Simulation summary

- WAl2 in Cmcm: LAK average DOS within approximately ±0.2 eV of the Fermi level 0.229 states/eV per atom
- Mn3N in P6322: HSE06 (remark: not the ground state) average DOS within approximately ±0.2 eV of the Fermi level 0.311 states/eV per atom, electron spin polarization in an energy window around E_F -85.54 %, maximum local spin moment 3.888 μ_B